ordered Hf0.25Zr0.75O2 in P-4m2, tetragonal, under biaxial strain of +1.6% in the (001) plane, other dimensions fixed | rev-vdW-DF2 | energy relative to the unstrained cell: 9.491 meV/atom | mean in-plane stress, positive in tension: 8.812 GPa